Computed values

Q: What does GGA-PBE give for the (101) surface of CoNiSi4 (No. 123) (thickness t = 6.2 Å)?
A: The surface formation energy is 1.25 J/m2.